Q: What does DFT (r2SCAN) give for NiZnAl [P4₂/mmc, no. 131]?
A: The volume is 14.7 Å³ per atom.